Computed values

Al5In2As4Sb3 in R3m, No. 160 was studied in HSE, where its theoretical VBM–CBM gap equals 0.31 eV.